With r2SCAN+rVV10 with HSE06 band edges, we obtain for the hexagonal BN(0001)/WS2(0001) interface, fit 2 a ΔEv (BN relative to WS2) of -0.897 eV and a ΔEc (BN relative to WS2) of 3.12 eV.
With r2SCAN+rVV10, we obtain for an AlN(11-20)/cubic HfO2(110) stack, fit 3 a work of separation per unit area of 2.08 J m⁻², a shortest distance across the interface of 1.76 angstrom and an interface dipole of 1.65 eV.
With r2SCAN+rVV10, we obtain for a hexagonal YSi2(10-11)/4H SiC(11-20) stack a shortest distance across the interface of 1.89 angstrom and an interface dipole of -0.817 eV.
With r2SCAN+rVV10 with HSE06 band edges, we obtain for the LaRu2(100)/As2O5(100) interface (remark: this method failed a lab check: a barrier's change between two metals on one substrate) a Schottky barrier Φn of -0.117 eV and a Schottky barrier Φp of 3.91 eV.
Calculations on orthorhombic CaHfO3 with r²SCAN yield a bulk modulus B of 170 GPa.
Calculations on Ca4BiSb3 in P3m1 with r²SCAN yield a modulus of elasticity in shear of 22 GPa and an elastic modulus (E) of 56 GPa.
Experiment gives NiSi2 on Si a Schottky barrier for electrons of 0.66 eV (single crystal, (100) face, n-type, polycrystalline NiSi2, I-V) and a Schottky barrier for holes of 0.47 eV (single crystal, film, (111) face, epitaxial, 7-fold type A interface). With r2SCAN with HSE06 band edges, we obtain for NiSi2 on Si(100) a Schottky barrier Φn of 0.265 eV and a Schottky barrier Φp of 0.854 eV.
With a dielectric-dependent hybrid+SOC, we obtain for the Ba0.5Pb0.5Hf0.25Sn0.75O3/LaScO3 heterojunction, pseudomorphic on Ba0.5Pb0.5Hf0.25Sn0.75O3(001) (remark: this method failed a lab check: barrier for electrons) a ΔEc (LaScO3 relative to Ba0.5Pb0.5Hf0.25Sn0.75O3) of 1.82 eV.
Calculations on the LaOF(101)/SnSe(100) [Pnma] interface with r2SCAN+rVV10 with HSE06 band edges yield a ΔEv (LaOF relative to SnSe) of -2.90 eV and a ΔEc (LaOF relative to SnSe) of 2.51 eV.
Experimentally, Ti on Si has a Schottky barrier for electrons of 0.5 eV (n-type) and a Schottky barrier for holes of 0.61 eV (p+ Si contact). Calculations on Ti on Si(111) with r2SCAN with HSE06 band edges yield a Schottky barrier Φn of 0.274 eV and a Schottky barrier Φp of 0.845 eV.
With r2SCAN+rVV10, we obtain for Fm-3m Ag(111) on Fd-3m Ti2C(100), fit 3 a work of separation per unit area of 2.11 J m⁻², a shortest distance across the interface of 2.34 angstrom and a contact potential across the interface of 0.620 eV.
With r2SCAN+rVV10 with HSE06 band edges, we obtain for the cubic TaN(100)/t-HfO2(101) interface, fit 2 (remark: this method failed a lab check: a barrier's change between two metals on one substrate) a Schottky barrier Φn of 1.36 eV and a Schottky barrier Φp of 4.94 eV.
Calculations on a cubic CdS(110)/GaSb(110) stack with r2SCAN+rVV10 yield a work of separation per unit area of 1.19 J m⁻², a shortest distance across the interface of 2.36 angstrom and an interface dipole of 0.197 eV.
Calculations on Sr2PbTiO6 in P21/c with r²SCAN yield a density of 6.59 g/cm^3, a formation energy ΔEcp relative to the most competing phases of 33 meV per atom and a cohesive energy of 5.47 eV atom⁻¹.
With r2SCAN+rVV10 with HSE06 band edges, we obtain for the monoclinic Ga2O3(100)/LuPO4(110) interface a ΔEv (Ga2O3 relative to LuPO4) of 0.722 eV and a ΔEc (Ga2O3 relative to LuPO4) of -3.40 eV.
Calculations on Ti4Tc2O in Fd-3m with r²SCAN yield a weight gain in the first step of magnesium uptake of 3.0 %.
Calculations on the BaO(100)/Ga2AsP(001) [zincblende (100)] interface with r2SCAN+rVV10 with HSE06 band edges yield a ΔEv (BaO relative to Ga2AsP) of -2.05 eV and a ΔEc (BaO relative to Ga2AsP) of -0.580 eV.
Calculations on F-43m GaSb(110) on P63/mmc K3Bi(0001), fit 2 with r2SCAN+rVV10 with HSE06 band edges yield a ΔEv (GaSb relative to K3Bi) of -0.537 eV and a ΔEc (GaSb relative to K3Bi) of -0.0927 eV.
With r2SCAN+rVV10, we obtain for Ta(110) on HfC(001) (rock salt structure) an interface separation energy of 3.43 J m⁻², a min(W_sep, 2γ_metal) of 3.43 J m⁻², a contact angle of 78.5 ° and an equilibrium interface separation deq of 1.83 angstrom.
With HSE06+SOC, we obtain for the GaAs0.0625P0.3125Sb0.625/AlP heterojunction, pseudomorphic on Al0.55Ga0.45As(110) a ΔEc (AlP relative to GaAs0.0625P0.3125Sb0.625) of -0.158 eV, a ΔEv (GaAs0.0625P0.3125Sb0.625 relative to AlP) of 1.57 eV, a theoretical energy gap of GaAs0.0625P0.3125Sb0.625 of 0.625 eV and a theoretical energy gap of AlP of 2.04 eV.
Calculations on a LaGa2(10-11)/HfN(100) stack with r2SCAN+rVV10 yield a work of separation per unit area of 1.55 J m⁻², a shortest distance across the interface of 2.50 angstrom and a contact potential across the interface of 1.53 eV.
Calculations on the Cr2AlC(0001)/AlSb(111)B interface, fit 2 with r2SCAN+rVV10 with HSE06 band edges (remark: this method failed a lab check: a barrier's change between two metals on one substrate) yield a Schottky barrier Φn of 1.11 eV and a Schottky barrier Φp of 0.441 eV.
Calculations on the SrCO3(100)/SrAu2O4(110) interface, fit 2 with r2SCAN+rVV10 with HSE06 band edges yield a ΔEv (SrCO3 relative to SrAu2O4) of -1.01 eV and a ΔEc (SrCO3 relative to SrAu2O4) of 2.26 eV.
Calculations on a Zr5Te4(100)/cubic ZnS(110) stack with r2SCAN+rVV10 yield a shortest distance across the interface of 2.65 angstrom and an interface dipole of -0.118 eV.